Computed values

| crystal | case | theory | result |
|---|---|---|---|
| gaseous CCl | - | ωB97M-V//PBE0-D3(BJ) | ground-state spin multiplicity 2 |
| gaseous HfCl(NH2)2⁻ | anion of: diamidochlorohafnium | ωB97M-V//ωB97X-D3(BJ) | spin multiplicity of the ground state 1 |
| gaseous GeO | name: germanium monoxide | ωB97M-V//ωB97X-D3(BJ) | spin multiplicity of the ground state 1 |
| gaseous BMe2(AsH3)⁻ | rearranged, anion of: (arsine)dimethylboron | ωB97M-V//ωB97X-D3(BJ) | spin multiplicity of the ground state 1 |
| gaseous RuOBr4⁻ | anion of: tetrabromooxoruthenium | ωB97M-V//ωB97X-D3(BJ) | spin multiplicity of the ground state 2 |
| gaseous W(OMe)⁺ | cation of: methoxotungsten | ωB97M-V//ωB97X-D3(BJ) | spin multiplicity of the ground state 5 |
| gaseous Co(MeCp)(CO)2⁺ | cation of: dicarbonyl(methylcyclopentadienyl)cobalt | ωB97M-V//ωB97X-D3(BJ) | spin multiplicity of the ground state 2 |
| gaseous HfCl2(OiPr)⁻ | anion of: dichloro(isopropoxo)hafnium | ωB97M-V//ωB97X-D3(BJ) | spin multiplicity of the ground state 1 |